We ran r²SCAN on the chlorine interstitial in Al5W [P6_322, No. 182] (remark: not checked against measurements; may not be converged with the cell's size) and found that its relative formation energy of Cl (most stable site = 0) under extreme Al-rich conditions, at which a native defect forms at no energy cost is 2.01 eV, its relative formation energy of Cl (most stable site = 0) under extreme W-rich conditions, at which a native defect forms at no energy cost is 1.36 eV and its formation energy above that of the most favorable Cl site, for chemical potentials at the middle of their allowed range is 1.09 eV. When interstitial Cl in LaSi2 [I41/amd] is calculated with r²SCAN (remark: not checked against measurements), the relative formation energy of Cl (most stable site = 0) under extreme La-rich conditions, at which a native defect forms at no energy cost is 1.51 eV, the relative formation energy of Cl (most stable site = 0) under extreme Si-rich conditions, at which a native defect forms at no energy cost is 1.45 eV and the formation energy above that of the most favorable Cl site, for chemical potentials at the middle of their allowed range is 0.93 eV. We ran r²SCAN on off-center Cl on the Sc site in scandium monosilicide [Cmcm, No. 63] (remark: not checked against measurements) and found that its relative formation energy of Cl (most stable site = 0) under extreme Sc-rich conditions, at which a native defect forms at no energy cost is 6.30 eV, its relative formation energy of Cl (most stable site = 0) under extreme Si-rich conditions, at which a native defect forms at no energy cost is 0.00 eV and its formation energy above that of the most favorable Cl site, for chemical potentials at the middle of their allowed range is 2.71 eV. We ran r²SCAN on Cl on Al's site in NiAl [Pm-3m] (remark: not checked against measurements) and found that its relative formation energy of Cl (most stable site = 0) under extreme Ni-rich conditions, at which a native defect forms at no energy cost is 0.00 eV, its relative formation energy of Cl (most stable site = 0) under extreme Al-rich conditions, at which a native defect forms at no energy cost is 1.15 eV and its formation energy above that of the most favorable Cl site, for chemical potentials at the middle of their allowed range is 0.13 eV. We ran r²SCAN on Cl on Si's site in NiSi [Pnma] (remark: not checked against measurements) and found that its relative formation energy of Cl (most stable site = 0) under extreme Ni-rich conditions, at which a native defect forms at no energy cost is 0.00 eV, its relative formation energy of Cl (most stable site = 0) under extreme Si-rich conditions, at which a native defect forms at no energy cost is 0.42 eV and its formation energy above that of the most favorable Cl site, for chemical potentials at the middle of their allowed range is 0.00 eV. When the chlorine interstitial in platinum monosilicide [Pnma, No. 62] is calculated with r²SCAN (remark: not checked against measurements; the crystal distorts easily, so it may depend on the cell; a host atom left its site as it relaxed), the relative formation energy of Cl (most stable site = 0) under extreme Pt-rich conditions, at which a native defect forms at no energy cost is 3.08 eV, the relative formation energy of Cl (most stable site = 0) under extreme Si-rich conditions, at which a native defect forms at no energy cost is 2.63 eV and the formation energy above that of the most favorable Cl site, for chemical potentials at the middle of their allowed range is 2.80 eV. We ran RPBE on the chlorine interstitial in zirconium trialuminide [Pm-3m, No. 221] (remark: not checked against measurements) and found that its relative formation energy of Cl (most stable site = 0) under extreme Al-rich conditions, at which a native defect forms at no energy cost is 3.29 eV, its relative formation energy of Cl (most stable site = 0) under extreme Zr-rich conditions, at which a native defect forms at no energy cost is 2.40 eV and its formation energy above that of the most favorable Cl site, for chemical potentials at the middle of their allowed range is 2.73 eV. When Cl on Al's site in Al3Hf [I4/mmm] (the 4d Al site, D022 structure) is calculated with r²SCAN (remark: not checked against measurements), the relative formation energy of Cl (most stable site = 0) under extreme Al-rich conditions, at which a native defect forms at no energy cost is 0.96 eV, the relative formation energy of Cl (most stable site = 0) under extreme Hf-rich conditions, at which a native defect forms at no energy cost is 0.49 eV and the formation energy above that of the most favorable Cl site, for chemical potentials at the middle of their allowed range is 0.49 eV.